Q: What does rev-vdW-DF2//r²SCAN+rVV10 give for tetrakis(dimethylamido)molybdenum adsorbed on amorphous TiO₂ surface with an OH density of 4.1 nm⁻² (lateral cell area: 1.46 nm²) (remark: not checked against measurements; an electron probably moves on adsorption; one patch of a glass that a learned potential made)?
A: The molecular ΔE_ads (negative for binding) is -1.96 eV.

Q: What does r²SCAN+rVV10 give for P42/nmc Hf₀.₅Zr₀.₅O₂ containing 12.5 cation% Y, 6.25 cation% Ge and compensating vacancies on 3.12% of O sites (0 GPa, Hf₁₃Zr₁₃Y₄Ge₂O₆₂ quasirandom supercell, single configuration)?
A: The volume per cation is 33.49 Å^3.

Task: estimate the r²SCAN ΔSCF on r²SCAN+rVV10 geometries result for a C atom (bonded to 2 H, C and Al; one of 2 alike) of intact adsorbed AlEt3 on clean (001)-oriented C54 TiSi₂ surface (coverage = 0.64/nm2) (remark: its lab check passed, but had no case like this; the thin slab distorts; the surface is metastable, as it has a lower form).
Answer: C 1s binding energy (referenced to the Fermi level, calibrated to one measured line) 283.70 eV

Q: What does HSE06-D3(BJ)//r²SCAN+rVV10 give for the etch step (*Ge)2(*GeF)GeF + HF(g) → (*Ge)2GeF2 + *GeHF (HF breaking the Ge-Ge dimer bond) on (2×1)-reconstructed Ge(100) surface with each dimer atom capped by a single F (periodic slab with a lateral area of 1.28 nm²) (remark: not checked against measurements)?
A: The E_ads = E(surface + reactant) − E(surface) − E(reactant) is -0.36 eV and the reaction energy from separated reactants to product is -0.69 eV.

Q: What does r²SCAN ΔSCF give for an N atom (bonded to 6 Ti at 2.00 to 2.21 Å; bonded to the added Ti; in the electrode's outer plane against the amorphous HfO2) at Ti on Hf's site (2.1 Å into the amorphous HfO2 from the electrode's outer plane) in a stack of amorphous HfO2 and amorphous SiO2 between TiN(001) electrodes with 1.7 more O per nm² (remark: atoms' shifts narrowly missed their lab check; one small model of the interface; includes a wider rearrangement of the stack)?
A: The N 1s BE shift vs. the same atom without the defect is 0.49 eV.

Q: What does HSE06-D3(BJ)//r²SCAN+rVV10 give for trimethoxy(phenyl)silane adsorbed on methyl-terminated amorphous SiO₂ with residual OH (2.8 Si-CH₃ and 1.4 OH per nm²), a model of SiOCH (lateral cell area: 1.45 nm²) (remark: not checked against measurements; one patch of a glass that a learned potential made; the slab may have a lower form)?
A: The molecular ΔE_ads (negative for binding) is -1.29 eV.

Q: What does LAK on r²SCAN geometries give for P42/mnm SnO₂ with [Se_O] = 1.1×10²¹ cm⁻³ (2.08% of O sites) (periodic array of neutral dopants, at the undoped r2SCAN lattice, site symmetry m, no spin-orbit coupling) (remark: not checked against measurements; another form is close in energy, and other methods may prefer it)?
A: The calculated mean energy of the lowest impurity band in the gap (above the valence band edge) is 0.23 eV, the calculated bottom of the lowest impurity band in the gap (above the valence band edge) is 0.17 eV, the calculated top of the lowest impurity band in the gap (above the valence band edge) is 0.31 eV, the filling of the lowest impurity band in the gap is 100 %, the share on Se of the lowest impurity band in the gap is 23 % and the share on Se's neighbors of the lowest impurity band in the gap is 10 %.

Task: estimate the ωB97M-V//r²SCAN+rVV10 result for an inhibitor layer of butanethiol (bound by BuSH + OH* → C4H9S* + H2O) on amorphous Ta₂O₅ surface with an OH density of 4.7 nm⁻² (lateral cell area: 1.27 nm²) (remark: r2SCAN+rVV10 missed its lab check on layers' densities and losses; one patch of a glass that a learned potential made; the full layer is unfavourable at 200 °C and 100 Pa; the slab has a lower form).
Answer: saturation density of molecules, until sites are exhausted or further molecules bind over 0.6 eV more weakly than the first 3.9 molecules per nm²

Task: estimate the r²SCAN with HSE06 band edges + a polaron self-interaction correction result for a substitutional Zn impurity at the Y site in Y₃Al₅O₁₂ garnet (optimal growth conditions for doping, Zn at -2.19 eV and Y at -8.05 eV on a chemical-potential scale where the pure elements are 0) (remark: not checked against measurements).
Answer: defect formation energy at the valence band maximum (q = 0) 2.70 eV

Q: What does RPBE ΔSCF on r²SCAN+rVV10 geometries give for a Si atom (bonded to N and 3 C) of intact adsorbed trimethyl(pyrrolidino)silane on (0001) face of ruthenium with 25% of its hcp hollows filled by oxygen in a 2×2 superstructure (coverage = 0.99/nm2) (remark: not checked against measurements; the hole is probably overscreened in this small cell)?
A: The core-level Si 2p3/2 binding-energy shift (relative to Si bonded to N and 3 C in gaseous SiMe3(NC4H8), after adding the adsorbate-free surface's work function) is -0.06 eV.

Q: What does scalar-relativistic r²SCAN give for the Mn + Ag system (two neutral atoms in free space) (spin treatment: unrestricted, state: lowest found)?
A: The number of unpaired electrons (n_α − n_β) at r = 1.2 Å is 2, the number of unpaired electrons (n_α − n_β) at r = 1.3 Å is 4, the number of unpaired electrons (n_α − n_β) at r = 1.4 Å is 4, the number of unpaired electrons (n_α − n_β) at r = 1.5 Å is 6, the number of unpaired electrons (n_α − n_β) at r = 1.6 Å is 6 and the number of unpaired electrons (n_α − n_β) at r = 1.8 Å is 6.

Task: estimate the scalar-relativistic r²SCAN result for an isolated pair of neutral Ar and As atoms (lowest electronic state found).
Answer: energy of the next electron configuration found above the lowest at 0.8 Å separation 0.09 eV, energy of the next electron configuration found above the lowest at 0.9 Å separation 0.95 eV, energy of the next electron configuration found above the lowest at 2.2 Å separation 0.29 eV, energy of the next electron configuration found above the lowest at 2.4 Å separation 0.46 eV and energy of the next electron configuration found above the lowest at 2.6 Å separation 0.98 eV

Task: estimate the ωB97M-V//ωB97X-D3(BJ) result for gaseous RuO2Br2 (name: dibromodioxoruthenium).
Answer: O-centred 2p character of the orbital holding the additional electron in the structurally relaxed anion 47 %, Ru-centred 4d character of the orbital holding the additional electron in the structurally relaxed anion 46 %, Br-centred 4p character of the orbital holding the additional electron in the structurally relaxed anion 5 % and r.m.s. radius of the attached electron's orbital in the geometry-optimised anion 1.5 Å

Task: estimate the r²SCAN on HSE06 geometries result for an O vacancy defect next to a substitutional N impurity at the O site in monoclinic hafnium dioxide (charge 0, spin 1/2, on the O site with 4 Hf at a mean 2.20 Å and the O site with 3 Hf at a mean 2.08 Å, about C1 symmetry, nucleus: Hf with 5 O at 2.07 to 2.17 Å and 1 N at 2.12 Å, 4.1 Å from the atom with the most spin).
Answer: spin-up minus spin-down electron count in the atom's Voronoi cell 0.170 electrons

Q: What does PBE0-D3(BJ)//ωB97X-D3(BJ) give for the gas-phase ion-pair formation e⁻ + Hf(MeCp)Me(OMe) → HfMe(OMe)⁺ + MeCp⁻ + e⁻ (remark: not checked against measurements)?
A: The thermochemical threshold E_th(0 K) is 8.91 eV.

Task: estimate the r²SCAN with HSE06 band edges + a polaron self-interaction correction result for a substitutional Br impurity at the O site in hafnium zirconate in Cmmm, orthorhombic (occupying the 4g lattice site, which has 1 hafnium and 2 zirconium nearest neighbours at 2.10 Å on average) (remark: this method missed its lab check on levels).
Answer: zero-phonon energy for hole capture at a centre of charge 0 4.64 eV, relaxation energy for hole capture in charge state 0 0.83 eV, mean phonon energy of the q → q + 1 hole-capture transition with q = 0 73 meV, S (Huang–Rhys, lower bound) for h⁺ capture at q = 0 11.3, classical activation barrier to radiationless hole capture at a centre of charge 0 4.38 eV and photoluminescence linewidth at room temperature for recombination of a valence-band hole with the defect in charge state 0 0.62 eV